When an O atom (neighbours Ga at 1.85 Å (which has 4 O), Zn at 1.97 Å (5 O), In at 2.12 Å (5 O)) in amorphous InGaZnO4 (defect-free, quenched sample 3, 1 eV broadening, energy scale calibrated to ZnO's measured peak) is calculated with r2SCAN with a full core hole (remark: such values missed their lab check; a learned potential made the glass), the onset of the O K-edge absorption (where the cross-section reaches 0.25 Mb) is 531.91 eV, the centroid of the O K-edge absorption (over 528 to 548 eV) is 538.51 eV, the peak energy of the O K-edge absorption (1st of 3 peaks) is 534.3 eV, the peak energy of the O K-edge absorption (2nd of 3 peaks) is 539.6 eV and the peak energy of the O K-edge absorption (3rd of 3 peaks) is 545.4 eV.

When an O atom (neighbours Zn at 1.96 Å (which has 4 O), In at 2.09 Å (6 O), In at 2.10 Å (6 O)) in non-crystalline In–Ga–Zn oxide with [In]:[Ga]:[Zn] = 2:1:1 (pristine, quenched model 2, 1 eV broadening, energies calibrated against the measured ZnO peak) is calculated with LAK with a full core hole on r2SCAN geometries (remark: such values missed their lab check; a learned potential made the glass), the onset of the O K-edge absorption (where the cross-section reaches 0.25 Mb) is 531.36 eV, the centroid of the O K-edge absorption (over 528 to 548 eV) is 538.21 eV, the peak energy of the O K-edge absorption (1st of 3 peaks) is 533.5 eV, the peak energy of the O K-edge absorption (2nd of 3 peaks) is 537.4 eV and the peak energy of the O K-edge absorption (3rd of 3 peaks) is 547.4 eV.